DFT results

At the r²SCAN level, Ti2PbO6 (space group C2/m) shows a shear modulus μ of 65.4 GPa, an E of 173 GPa, a Poisson's coefficient ν of 0.32, a theoretical density of 6.10 g cm⁻³, a modulus of hydrostatic compression of 158 GPa and a universal anisotropy index A^U of 0.45.

At the r2SCAN+rVV10 level, C7H7BBr2O4 (space group P-1) shows an energy separation ΔE to the next valence band of 0.30 eV.

At the r²SCAN level, Am3Si6N11 (space group P4bm) shows a theoretical E_gap of 0.4 eV.

According to r²SCAN, Pb3Mg3TeO14P2 (space group P321) has a shear modulus μ of 27.6 GPa, an E of 74.1 GPa, a Poisson's coefficient ν of 0.34, a theoretical density of 5.74 g cm⁻³, a modulus of hydrostatic compression of 76.8 GPa and a universal anisotropy index A^U of 0.58. Experimentally, Pb3Mg3TeO14P2 (P321) has a density of 5.763 g/cm³ (trigonal, X-ray density, X-ray diffraction).

At the r2SCAN+rVV10 level, C8H2Ag5N5O9 (space group P-1) shows an effective mass of holes at an angle of 5° to [01−1] of 5.4 m_0, a hole effective mass at 3 degrees from the crystallographic a direction of 8.8 m_0 and an effective mass of holes at an angle of 17° to [1−1−1] of 19 m_0.

At the r²SCAN level, Al2Ga2Rh3 (space group R-3m) shows an absorption cross section per particle volume (C_abs/V) for a small sphere immersed in water, 400 to 700 nm of 23 μm²/μm³ and an absorption cross section per particle volume (C_abs/V) for a small sphere immersed in water, 700 to 1350 nm of 7.1 μm²/μm³.

At the r²SCAN level, SrRh2GaSi (space group P4/nmm) shows an absorption cross section per particle volume (C_abs/V) for a small sphere immersed in water, 400 to 700 nm of 21 μm²/μm³ and an absorption cross section per particle volume (C_abs/V) for a small sphere immersed in water, 700 to 1350 nm of 4.7 μm²/μm³.

At the HSE06 level, CdHo2Ge2 (space group P4/mbm) (remark: 4f levels left out) shows a theoretical E_gap of 0.0 eV.

At the r²SCAN level, Nd4Mg7Ge6 (space group C2/m) shows an ω_p of 2.20 eV, a root mean square (RMS) electron velocity on the Fermi surface of 3.16 ×10⁵ m/s, a ρλ of 35.5 ×10⁻¹⁶ Ω m², a lowest free-carrier plasma energy of 1.69 eV, a plasma frequency along the direction where it is highest of 2.64 eV and a resistivity–mean free path product along the best axis of 25.4 ×10⁻¹⁶ Ω m².

At the r²SCAN level, Ir2MgCa2 (space group Immm) shows an absolute value of the spin moment μ_S at the Ir site (SOC included) of 0.00 Bohr magnetons and a total spin mag. moment incl. SO coupling of 0.00 μB per formula unit.

At the r2SCAN+rVV10 level, C20H14CuO10 (space group P-1) shows an electric field gradient V_zz at Cu of -18.1 ×10²¹ V/m², a copper electric field gradient (EFG) asymmetry parameter of 0.22, an unsigned quadrupole coupling constant (QCC) of Cu of 96.3 MHz and a Cu NQR frequency ν_NQR (highest line) of 48.5 MHz.

According to r2SCAN+rVV10, Bi2In (space group P6/mmm) has a bulk modulus B of 48 GPa.

At the r²SCAN level, Th2Tl (space group I4/mcm) shows an ω_p of 3.39 eV, a root mean square (RMS) electron velocity on the Fermi surface of 4.11 ×10⁵ m/s, a ρλ of 18.7 ×10⁻¹⁶ Ω m², a lowest free-carrier plasma energy of 3.07 eV, a plasma frequency along the direction where it is highest of 3.94 eV and a resistivity–mean free path product along the best axis of 14.0 ×10⁻¹⁶ Ω m².

According to r2SCAN+rVV10 shifted to the HSE06 gap, Ce2LiK3S6 (space group C2/m) has a refractive index at 589 nm normal to the ab plane of 2.29, a b-axis refractive index at 589 nm of 2.62 and a refractive index along the a axis at 589 nm of 2.63.

According to r²SCAN, Pt2Rh5Co2 (space group C2/m) has a cobalt 3d density of states at the Fermi energy per eV per cobalt atom of 0.85, a rhodium 4d density of states at the Fermi energy per eV per rhodium atom of 1.11 and a platinum 5d density of states at the Fermi energy per eV per platinum atom of 0.61.

At the r²SCAN level, Au3Cr (space group P6_3/mmc) shows a mean atomic volume of 17 Å3/atom.